Calculated properties

LAK gives MgCu2-type Fe2Y a spin contribution to the Y magnetic moment of 0.71 μB and a spin contribution to the Fe magnetic moment of 2.93 μB. Measurements on it find an ordered moment of 1.77 μB (cubic, for Fe, from net magnetization and neutron Y moment).